Simulation summary

[r²SCAN] monoclinic InSb3(PO4)6 in Pc: r2SCAN gap without the coupling = 3.75 eV
[r²SCAN] monoclinic LaTiTa3O11 in C2: r2SCAN gap without the coupling = 3.40 eV